Simulation summary

Compound  Symmetry  Case  Method  Remark  Electron band mass [m_0]
Cu2SnSiF12  P-1, no. 2  -  DFT-r2SCAN  -  5.27
NaLiCO3  P63/mmc  -  mTASK  doubtful  2.22
NaSr3Sb2H  Immm, no. 71  -  DFT-r2SCAN  -  0.69
Cs2AlGaC4O12  P-1  -  DFT-PBEsol  doubtful: it relaxed to a cell whose proportions differ from the given one's by over 8%  1.33
TiRuFeGe  F-43m, no. 216  -  r²SCAN+rVV10  doubtful  1.27
BaAu2SnS4  I222, no. 23  -  MS0  -  0.42
RbSnCl2I  P-1, no. 2  -  DFT-PBEsol  doubtful  0.24
Cs3Bi3S3TeSe2  Cm  -  DFT-r2SCAN  -  0.22
CdCl2  R-3m  sheet, 1 layer  GLLB-SC  -  0.55
In2Ga2AlSb5  I-4m2  -  r²SCAN+D3(BJ)  -  0.03
ScSbSeTe2  C2/m  -  rVV10  -  0.63
BaN3Cl  P21/m, no. 11  -  DFT-r2SCAN  -  1.03
Au2AlGaGe2Se8  C2, no. 5  -  DFT-HSE06  -  0.16
RbMgSbBr6  P312, no. 149  -  DFT-PBEsol  doubtful  0.93
Rb2ZrCl2I4  C2/m, no. 12  -  sX-LDA  doubtful  1.51
sodium tetraiodoaluminate  I-4, no. 82  -  HISS+SOC  -  0.42
Cs4OBr2  I4/mmm, no. 139  -  DFT-r2SCAN  -  0.42
RaGa2Br6  R3, no. 146  -  r²SCAN+D3(BJ)+SOC  -  1.28
Cs5AuAs2  R-3m, no. 166  -  DFT-PBEsol  -  0.45
HfTeSCl2  Cm, no. 8  -  r²SCAN+D3(BJ)  -  0.46
SnTeS4  C2/m, no. 12  ultrathin sheet, number of layers: 5  rVV10  doubtful  0.42
SnPt3S4Se4  Cm, no. 8  -  rVV10  doubtful: the gap is so narrow that the bands may be inverted  0.43
Mg2BrI3  Pm, no. 6  ultrathin sheet, 1L  HSEsol  doubtful  0.39
hexagonal La2O3  P-3m1  -  DFT-r2SCAN  -  1.34
BiSb3S2Se2Te2  Pm  -  r²SCAN+D3(BJ)  doubtful: the gap is so narrow that the bands may be inverted  0.18
Mg3BeGe4P8  C2, no. 5  -  DFT-r2SCAN  -  0.30
La3Y5O12  Pm, no. 6  -  DFT-r2SCAN  -  0.72
MgTi3O6  R-3  -  r²SCAN-L  -  1.77
TeP2O6Cl2  P-3, no. 147  -  rev-vdW-DF2  -  2.99
Ir4Bi3AsS4  R3, no. 146  -  mBJ  -  0.63
As2OS2  P1, no. 1  ultrathin sheet, number of layers: 2  DFT (LDA)  -  1.33
aluminum selenide  Cmc21, no. 36  -  HSE06+D3(BJ)  -  0.46